First-principles data

## monoclinic AuSbTe [C2/c, monoclinic]
hybrid DFT (HSE06) results
theoretical band gap: 0.8 eV